Calculated properties

crystal & symmetry & functional & remark & result \\
\hline
Ag$_2$CaBaAsP & C2/m, No. 12 & r²SCAN+D3(BJ)-ATM+SOC & doubtful: it includes the strain energy of another functional's geometry & mixing enthalpy with respect to P-3m1 BaCaAg$_2$As$_2$ and P-3m1 BaCaAg$_2$P$_2$ 1.442 meV per atom \\
Sn$_3$GeO$_8$ & Pmmm, No. 47 & PET-OMat-S (machine-learned potential) & - & average lattice thermal conductivity at 300 K 16.17 W m-1 K-1; mean κ$_{lat}$ of the monoisotopic crystal at T = 300 K 16.66 W m-1 K-1 \\
SnTi$_2$S$_3$Se$_3$ & P3m1, No. 156 & r²SCAN+D3(BJ) & - & N(E) within ~0.2 eV of E$_F$ 0.141 states/eV per atom \\
NiFeS2 & P-4m2 & r²SCAN+rVV10 & doubtful & heat of formation -0.53 eV/atom \\